First-principles data

Na2Ca2N (No. 166) | r2SCAN+rVV10 | density 1.63 g/cm³ | energy above competing phases 14 meV/atom | cohesive energy 2.84 eV/atom | states at Fermi level 0.34 per eV per atom